Calculations on Cd_In (next to 1 As and 3 P) in In₂PAs in R3m, rhombohedral (sublattice concentration 1/14) with PBE yield a unit-cell parameter a of 4.278 Å and a ⟨d⟩ from the doped site to its 4 NNs of 2.618 Å.
Calculations on the (112̄0) surface of zinc silicon nitride (ZnSiN₂) in P3m1, trigonal (slab thickness = 4.6 Å) with PBE yield a nearest-neighbor distance averaged over all atoms of 1.767 Å, a slab thickness between the outermost nuclei of 3.473 Å and a smallest interatomic separation of 1.649 Å.
With PBE, we obtain for Mn₂SbBi in P6̄m2, hexagonal a ΔE_f of 0.08 eV/atom.
With PET-OMAD-S (machine-learned potential), we obtain for In₂PSb in P3m1, trigonal a ΔE_f of -0.08 eV/atom.
Calculations on neutral V_O (site 2 of 6) in Cd₂SeSO₈ in Pm, monoclinic (periodic cell with 24 atoms) with WC yield a calculated widest band gap in the vicinity of the Fermi level of 2.297 eV and a calculated gap between the highest occupied and lowest unoccupied levels of 2.297 eV.
Calculations on GeSb₂SeTe₃ in R3m, rhombohedral with LDA yield a calculated smallest direct gap of 0.313 eV.
With LDA, we obtain for the (0 0 1) surface of palladium diarsenide (PdAs₂) in C2/c, monoclinic (slab thickness = 5.3 Å) a vacuum work function of 5.20 eV.
With PBEsol, we obtain for MgLiP (101̄0) in P6̄2m, hexagonal (slab thickness = 5.7 Å) (remark: doubtful: it includes the strain energy of another functional's geometry) a γ_surf of 1.15 J m⁻².
With PBE, we obtain for rock-salt yttrium antimonide (0 0 1) (slab thickness = 6.1 Å) a vacuum work function of 4.06 eV.
Calculations on MgCaO₂ in R3̄m, rhombohedral with PBEsol yield a unit-cell parameter a of 3.184 Å and a lattice parameter c of 15.62 Å.
With PBE, we obtain for BeTiB in P-6m2 a unit-cell parameter a of 3.275 Å, a lattice parameter c of 3.152 Å, a mass density of 3.838 g/cc, a nearest-neighbor distance averaged over all atoms of 2.081 Å and a smallest interatomic separation of 1.891 Å.
With rev-vdW-DF2, we obtain for an ultrathin sheet of chromium trichloride (CrCl₃) in C2/m, monoclinic (thickness of 2 layers) a cleaving energy of 0.22 J m⁻².
Calculations on S_Se (3-fold site) in Nb₄VSe₈ in P6₃/mmc, hexagonal (sublattice concentration 1/16) with r2SCAN yield a unit-cell parameter a of 6.963 Å, a lattice parameter c of 12.82 Å, a ⟨d⟩ from the doped site to its 3 NNs of 2.445 Å and a relative change in volume per atom of -0.350 %.
Calculations on MgZnCd4O6 in Cm with SevenNet-0 (machine-learned potential) yield a transverse elastic wave velocity in the polycrystal of 2.058 km s⁻¹ and a Debye temperature Θ_D from the average sound velocity of 278.8 K.
Calculations on Hg2Mg5ZnS4Te4 in P1 with PBEsol yield a ΔE_f of -0.75 eV/atom.
With vdW-DF-cx, we obtain for neutral V_Ge (site 4 of 5) in SiGe₅N₈ in Pm, monoclinic (vs. pure elements, 42 atoms/cell) (remark: doubtful: it includes the strain energy of another functional's geometry) an energy of formation of 8.44 eV.